We ran r2SCAN on FePSe (space group P2_1/c) and found that its volume per atom is 14 Å3/atom. When Ta6SnC5 (space group P-3m1) is calculated with r2SCAN, the magnetization M is 0.0 Bohr magnetons per atom. We ran r²SCAN+rVV10 on Mg3Si4O10F2 (space group Cc) and found that its ΔH_f is -3.2 eV atom⁻¹. When caesium silver indium chloride double perovskite is calculated with HSEsol, the ΔH_f is -1.6 eV atom⁻¹. We ran r²SCAN+rVV10 on a MgCdTe2(01-15) slab (space group R3m) (remark: may be polar) and found that its E_surf is 0.6 J/m2. We ran r²SCAN+rVV10 on Ac2IrN3 (space group Immm) and found that its calculated VBM–CBM gap is 0.0 eV. When a Ta5Nb2Ge4C4(001) slab (space group P2/m) is calculated with r2SCAN, the r²SCAN adsorption energy E_ads of molecularly adsorbed H2O is -0.15 eV. When SnBi4Po7 (space group P-3m1) is calculated with HSE06 (remark: without spin-orbit coupling), the calculated VBM–CBM gap is 0.1 eV. We ran r2SCAN on a BaTcO3(10-10) slab (space group P6_3/mmc) and found that its VBM depth below vacuum is 3.1 eV. When a Ni6Cu12O(001) slab (space group P2_1/m) is calculated with r2SCAN, the work function φ is 5.8 eV. We ran r2SCAN on Hf12N13 (space group R-3) and found that its magnetization M is 0.0 Bohr magnetons per atom. We ran r2SCAN on KLi2P (space group Pmmn) and found that its density is 1.61 g/cm³, its formation energy with respect to competing phases is -14 meV atom⁻¹ and its energy of cohesion is 2.51 eV atom⁻¹.